Calculations on AlBN2 [R3m] with DFT (r2SCAN) yield a lowest q = 0 optical phonon frequency ν_opt (minus sign if imaginary) of 317.3 cm^-1. With GFN1-xTB (tight binding), we obtain for Sn [P63/mmc] a lowest q = 0 optical phonon frequency ν_opt (minus sign if imaginary) of 24.46 cm^-1. Calculations on LaLu2TiO6 [P3m1] with MACE-MPA-0 (machine-learned potential) yield a lowest q = 0 optical phonon frequency ν_opt (minus sign if imaginary) of -50.28 cm^-1. With PBE+D3, we obtain for LiAgClBr [P4/mmm] (-2.4% (100) biaxial strain) a lowest q = 0 optical phonon frequency ν_opt (minus sign if imaginary) of -84.44 cm^-1.